Computed values

Within r²SCAN+rVV10, LiCmTe2 (No. 166) is found to have a m*_DOS (electrons) of 0.71 m₀, an effective density of states at the conduction band edge at 300 K of 1.5e+19 cm^-3, a separation between the lowest conduction band and the next one of the same spin of 0.47 eV, an effective mass of holes of 0.70 m₀, a valence-band density-of-states effective mass of 1.7 m₀ and a VB effective density of states at 300 K of 5.8e+19 cm^-3.

Within DFT (r2SCAN), K2LiV5O14·5H2O (No. 2) is found to have a m*_DOS (electrons) of 20 m₀, an effective density of states at the conduction band edge at 300 K of 2.3e+21 cm^-3, an energy separation to the next conduction band of 0.07 eV, a valence-band density-of-states effective mass of 20 m₀, a VB effective density of states at 300 K of 2.2e+21 cm^-3 and an energy spacing of the two uppermost valence bands of 0.00 eV.

Cs3PbCd2Br9 (No. 164) was studied in r²SCAN+rVV10, where its m*_DOS (electrons) equals 0.26 m₀, its effective density of states at the conduction band edge at 300 K equals 3.4e+18 cm^-3, its energy separation to the next conduction band equals 1.96 eV, its effective mass of holes equals 0.67 m₀, its valence-band density-of-states effective mass equals 1.0 m₀ and its VB effective density of states at 300 K equals 2.7e+19 cm^-3.

Within DFT (r2SCAN), chopinite trimagnesium phosphate is found to have a m*_DOS (electrons) of 0.46 m₀, an effective density of states at the conduction band edge at 300 K of 7.7e+18 cm^-3, an energy separation to the next conduction band of 1.96 eV, an effective mass of holes of 3.8 m₀, a valence-band density-of-states effective mass of 3.8 m₀ and a VB effective density of states at 300 K of 1.8e+20 cm^-3.

AgCuTiS3 (P21/m) was studied in DFT (r2SCAN), where its m*_DOS (electrons) equals 3.7 m₀, its effective density of states at the conduction band edge at 300 K equals 1.8e+20 cm^-3, its energy separation to the next conduction band equals 0.08 eV, its effective mass of holes equals 0.77 m₀, its valence-band density-of-states effective mass equals 1.0 m₀ and its VB effective density of states at 300 K equals 2.5e+19 cm^-3.

YZnPO (R-3m) was studied in DFT (r2SCAN), where its m*_DOS (electrons) equals 2.9 m₀, its effective density of states at the conduction band edge at 300 K equals 1.2e+20 cm^-3, its energy separation to the next conduction band equals 0.37 eV, its effective mass of holes equals 0.50 m₀, its valence-band density-of-states effective mass equals 1.4 m₀ and its VB effective density of states at 300 K equals 4e+19 cm^-3.

Cs2CuF5 (P4/mmm) was studied in DFT (r2SCAN), where its m*_DOS (electrons) equals 11 m₀, its effective density of states at the conduction band edge at 300 K equals 9.7e+20 cm^-3, its separation between the lowest conduction band and the next one of the same spin equals 0.82 eV, its valence-band density-of-states effective mass equals 21 m₀, its VB effective density of states at 300 K equals 2.5e+21 cm^-3 and its E(VB) − E(VB−1) in the spin channel of the valence-band maximum equals 0.51 eV.

Within DFT (r2SCAN), CrAsSe (Pca21) is found to have a m*_DOS (electrons) of 1.1 m₀, an effective density of states at the conduction band edge at 300 K of 2.9e+19 cm^-3, a separation between the lowest conduction band and the next one of the same spin of 0.00 eV, a spin splitting between the conduction band edges of 0.42 eV, an effective mass of holes of 0.52 m₀ and a valence-band density-of-states effective mass of 2.3 m₀.